r²SCAN+D3(BJ) run on Bi4ScY3O12 (Pm, no. 6) finished: effective mass of electrons = 0.93 mₑ